Simulation summary

GGA-PBEsol run on orthorhombic Ba1 Hf2 O6 Sr1 [No. 38] (remark: doubtful: it includes the strain energy of another functional's geometry) finished: heat of formation = -3.38 eV per atom
MS2 run on hexagonal As1 Br1 W1 [No. 187] (remark: doubtful: it includes the strain energy of another functional's geometry) finished: heat of formation = 0.18 eV per atom
GGA-PBE run on Ni20Sn3C6 [Fm-3m] finished: heat of formation = 0.11 eV per atom
GGA-PBEsol run on monoclinic Al6 Te7 [No. 11] finished: heat of formation = -0.27 eV per atom
DFT-LDA run on TiWO5 [I4mm] finished: heat of formation = -2.69 eV per atom
MACE-MPA-0 (machine-learned potential) run on tetragonal Al4 Ru3 Ti7 [No. 99] finished: heat of formation = -0.50 eV per atom
PW91 run on cubic Cr3 Te1 [No. 225] (remark: doubtful) finished: heat of formation = 0.45 eV per atom
PET-OMat-S (machine-learned potential) run on orthorhombic Cu1 Ir1 W2 [No. 25] finished: heat of formation = 0.02 eV per atom
DFT-LDA run on Pt2IrNiSi4 [Pm] (remark: doubtful: it includes the strain energy of another functional's geometry) finished: heat of formation = -0.73 eV per atom
GGA-PBEsol run on trigonal Cd1 Cu1 O2 [No. 156] finished: heat of formation = -0.71 eV per atom
rSCAN run on hexagonal Fe4 Mn1 W1 [No. 186] (remark: doubtful: it includes the strain energy of another functional's geometry) finished: heat of formation = 0.16 eV per atom
PET-OMAD-S (machine-learned potential) run on trigonal ordered Sn0.25Ge0.375Si0.375 [No. 156] finished: heat of formation = 0.09 eV per atom
revPBE run on trigonal Cd2 Mg1 S4 Zn1 [No. 156] (remark: doubtful: it includes the strain energy of another functional's geometry) finished: heat of formation = -0.82 eV per atom
revPBE run on rhombohedral Ba1 Mo1 O8 Sr2 Ti1 [No. 160] (remark: doubtful: it includes the strain energy of another functional's geometry) finished: heat of formation = -2.60 eV per atom
GGA-PBEsol run on rhombohedral ordered AgGa0.25Al1.75 [No. 160] finished: heat of formation = -0.03 eV per atom
r2SCAN meta-GGA run on Cu2FeTiSe4 [I-42m] finished: heat of formation = -0.58 eV per atom
GGA-PBEsol run on Y2CO [R-3m] finished: heat of formation = -1.81 eV per atom
GGA-PBEsol run on monoclinic As2 Cl8 S2 Zn3 [No. 12] finished: heat of formation = -0.72 eV per atom
r2SCAN meta-GGA run on monoclinic Cr1 W7 [No. 12] finished: heat of formation = 0.08 eV per atom
MACE-MPA-0 (machine-learned potential) run on monoclinic MgSnO3 (magnesium metastannate) [No. 12] finished: heat of formation = -2.19 eV per atom
GGA-PBE run on TaNbRu2 [Pmmm] finished: heat of formation = -0.25 eV per atom
GGA-PBE run on trigonal Co1 Ni1 Si6 Ti1 [No. 156] (remark: doubtful: it includes the strain energy of another functional's geometry) finished: heat of formation = -0.37 eV per atom
AM05 run on HfZrNbN3 [P3m1] (remark: doubtful: it includes the strain energy of another functional's geometry) finished: heat of formation = -1.80 eV per atom
GGA-PBE run on orthorhombic Co9 Nb1 Ta1 Ti1 [No. 38] finished: heat of formation = -0.22 eV per atom